DFT results

The (001) surface of ZrB12 (Fm-3m) (7.4 Å film) was studied in PBEsol, where its E_surf equals 4.03 J/m^2.